DFT results

crystal & symmetry & functional & E$_{coh}$ (DMC) [eV atom⁻¹] & lab value \\
\hline
AlSCl7 & Pc & diffusion Monte Carlo on cohesion (with LDA's fixed nodes) & 2.73 & - \\
orthorhombic CsAsO$_3$ & Pbcm, no. 57 & diffusion Monte Carlo on cohesion (with LDA's fixed nodes) & 4.11 & - \\
tetragonal barium acetylide & I4/mmm, no. 139 & diffusion Monte Carlo on cohesion (with LDA's fixed nodes) & 5.85 & - \\
chalcopyrite beryllium silicon nitride & - & diffusion Monte Carlo on cohesion (with LDA's fixed nodes) & 5.83 & - \\
PI3 & P63 & diffusion Monte Carlo on cohesion (with LDA's fixed nodes) & 1.83 & - \\
NaLiB4O7 & Fdd2 & diffusion Monte Carlo on cohesion (with LDA's fixed nodes) & 6.18 & - \\
hexagonal calcium monoselenide & P6$_3$/mmc, no. 194 & diffusion Monte Carlo on cohesion (with LDA's fixed nodes) & 4.51 & CaSe (Fm-3m): cohesive energy = 191 kcal/mol, or 4.14 eV per atom (298 K) \\
monoclinic KP$_3$I$_4$ & P2$_1$/c, no. 14 & diffusion Monte Carlo on cohesion (with LDA's fixed nodes) & 2.42 & - \\
monoclinic BaSi(PO$_4$)$_2$ & C2/m, no. 12 & diffusion Monte Carlo on cohesion (with LDA's fixed nodes) & 5.85 & - \\
trigonal AlSiCN & P3m1, no. 156 & diffusion Monte Carlo on cohesion (with LDA's fixed nodes) & 6.11 & - \\
orthorhombic BaSiN$_2$ & Cmce, no. 64 & diffusion Monte Carlo on cohesion (with LDA's fixed nodes) & 5.40 & - \\
β-selenium(IV) oxide & - & diffusion Monte Carlo on cohesion (with LDA's fixed nodes) & 3.26 & - \\